Computed values

monoclinic HfO2 [P21/c, No. 14], B interstitial (B(i)), spin state with total moment 0 μB for defect charge +1 and 1 μB for defect charge 0; DD-r2SCAN (remark: one charge is never the lowest (negative U); such values missed their lab check); optical ionization energy (vertical) for electron detrapping from charge 0 2.67 eV